Formula & System & Theory & Remark & Core-level Hf 4f7/2 binding energy (from the vacuum level of the adsorbate-free surface, calibrated to one measured line) [eV] \\
\hline
hydroxylated (001) face of monoclinic-phase HfO$_2$ bearing 7.6 bridging OH groups per square nanometer & Hf atom (in C7H11HfN; bonded to N and 5 C, and to 3 O of the surface) of the adsorbed product of the step O-H* + O-Hf(C5H5)(NMe2)2* → (O)2Hf(C5H5)(NMe2)* + HNMe2 (earlier: HfCp(NMe2)3 binds at O-H and loses NMe2 as HNMe2), adsorption density 0.95 nm⁻² & HSE06 ΔSCF on r2SCAN+rVV10 geometries & its lab check passed, but had no case like this; its calibration, in a metal, may not carry over; the product may have lower forms; less sure for a transition metal in a compound & 21.33 \\